Calculated properties

r2SCAN+rVV10 gives B$_{5}$H$_{11}$ in P2$_{1}$/c, monoclinic an electron effective mass of 3.40 electron masses.
r2SCAN+rVV10 gives C$_{12}$H$_{16}$CdN$_{2}$O$_{8}$ in C2/m, monoclinic an electron effective mass of 2.90 electron masses.
r2SCAN meta-GGA gives Li$_{4}$(O$_{2}$)$_{9}$ in P2$_{1}$/c, monoclinic an electron effective mass of 9.90 electron masses.
r2SCAN+rVV10 gives RbBaUS4 in I4mm an electron effective mass of 4.80 electron masses.
r2SCAN+rVV10 gives Cs$_{3}$Nb$_{2}$AsSe$_{11}$ in Cc, monoclinic an electron effective mass of 1.90 electron masses.
r2SCAN meta-GGA predicts that Hg(HF$_{2}$)$_{2}$ in Fddd, orthorhombic has an electron effective mass of 0.48 electron masses.
r2SCAN meta-GGA gives olivine-type Lu$_{2}$ZnS$_{4}$ an electron effective mass of 0.62 electron masses.
r2SCAN+rVV10 predicts that HgF in I4/mmm, tetragonal has an electron effective mass of 0.39 electron masses.
r2SCAN meta-GGA predicts that Li$_{2}$PaMoO$_{6}$ in P$\bar{1}$, triclinic has an electron effective mass of 4.80 electron masses.
r2SCAN+U predicts that Li$_{4}$CrF$_{6}$ in P2$_{1}$/c, monoclinic has an electron effective mass of 15.00 electron masses.
r2SCAN meta-GGA gives Cs$_{4}$B$_{9}$S$_{9}$ in P$\bar{1}$, triclinic an electron effective mass of 2.00 electron masses.
r2SCAN meta-GGA predicts that arsenopyrite-type IrN$_{2}$ has an electron effective mass of 1.60 electron masses.